Compound	Symmetry	Method	Remark	Compression modulus [GPa]
AlAgSiS₄	I-4, no. 82	r2SCAN	-	44
ordered In₀.₇₅Al₀.₂₅As₀.₅Sb₀.₅	Fmm2, no. 42	r2SCAN	-	53
Zn3WN4	I-42m	PBEsol	-	162
Hf₂LaNaO₆	R3, no. 146	HSE06	-	149
ordered Hf₀.₅Zr₀.₅Rh₃	P4/mmm, no. 123	PBEsol	-	243
ZnLiCsO₂	P3m1, no. 156	MACE-MPA-0 (machine-learned potential)	-	59
zirconium monotelluride	P-6m2, no. 187	PBEsol	-	105
HgRh₂Ca₂	Immm, no. 71	PBEsol	-	83
ZnNiSi	Pmmm, no. 47	PBEsol	-	137
Nb3CrC4	Pm-3m	PBEsol	-	304
Mo₃Ti₃C₄N₂	P4mm, no. 99	PET-OMAD-S (machine-learned potential)	-	281
NbSnPtS6	P3m1	rVV10	-	45
AlB2-type NbB2	P6/mmm	PBEsol	-	303
Pd₂TiTa	P4mm, no. 99	PET-MAD-S 1.6 (machine-learned potential)	-	159
Ni₃Mo	Pm-3n, no. 223	EAM (force field)	-	151
TiNbC2	P-6m2	MACE-MPA-0 (machine-learned potential)	-	222
HgPt₂La₂	Immm, no. 71	SevenNet-0 (machine-learned potential)	doubtful: it relaxed to a cell whose proportions differ from the given one's by over 8%	82
HfZnAs₂	R-3m, no. 166	SevenNet-l3i5 (machine-learned potential)	-	88
SnHfS₂	R-3m, no. 166	PET-OMat-S (machine-learned potential)	-	56
Zn3CdSSe2Te	Pm	Stillinger-Weber (force field)	-	72
InScGaY2N5	Cm	PET-MAD-S 1.6 (machine-learned potential)	-	130
ScRhSe	F-43m	MACE-MPA-0 (machine-learned potential)	-	120
AgRhPbS4	Imma	PBEsol	-	78
ordered Zn₀.₂₅Cd₀.₇₅As₂	P-3m1, no. 164	PBEsol	-	56